amorphous SiBCN with 8% H (modelled as Si28B24N54C8H10), reaction B-C + H2 → B-H + H-C of one molecule with one B-C bond, at one 1.42 Å bond picked for a low product, with the attacked B bonded to 1 N and 1 C, and the leaving C to 1 B and 2 Si at angles of 117° and 125° to the bond, at the transition state by r2SCAN+rVV10 (remark: the glass is a bond-switching model; other bonds change too; the attacked bond doesn't fully break) => attacked-B Bader charge 2.06 e, leaving C Bader charge -2.37 e, q_Bader(attacking H of the molecule) -0.39 e, Bader effective charge of the H atom that undergoes transfer 0.15 e